Compound	Symmetry	Method	Result
tetragonal Li2MnF6	P4_2/mnm	r2SCAN+U	density 3.34 g/cm³; ΔE vs. competing phases -82 meV per atom
tetragonal Fe5NiPt2	P-4m2	DFT (r2SCAN)	magnetization M 2.1 Bohr magnetons per atom
monoclinic Ni3In2O6	C2/m	r2SCAN+U	magnetization M 0.0 Bohr magnetons per atom
triclinic RbTi2O3N	P-1	r2SCAN+rVV10	shear modulus 39 GPa; Young's modulus of elasticity 102 GPa
orthorhombic V4Al	Immm	DFT (r2SCAN)	density 5.44 g/cm³; ΔE vs. competing phases 12 meV per atom; cohesive energy 4.67 eV per atom; DOS at EF 0.73 per eV per atom
rhombohedral Li4NbSe2Cl3	R3m	HSE06 with spin-orbit coupling	HSE06 direct–fundamental gap difference including SOC 0.00 eV; HSE06 band gap reduction due to spin-orbit coupling 0.10 eV
monoclinic OsSbTe	P2_1/c	HSE06 with spin-orbit coupling	HSE06 direct–fundamental gap difference including SOC 0.26 eV; HSE06 band gap reduction due to spin-orbit coupling 0.10 eV
orthorhombic NaAcRe2O6	Cmcm	DFT (r2SCAN)	E_f -2.2 eV per atom
rhombohedral K3O(OH)	R3c	DFT (r2SCAN)	V/N 18 Å³ per atom
FeGe2SbO8	Pm	r2SCAN+U	calculated smallest valence-to-conduction band separation at the same k-point 1.97 eV
orthorhombic NbI2BrCl	Pmmm	r2SCAN+rVV10	magnetization M 0.0 Bohr magnetons per atom
CuCrS2	R3m	DFT (r2SCAN)	density 4.57 g/cm³; cohesive energy 4.09 eV per atom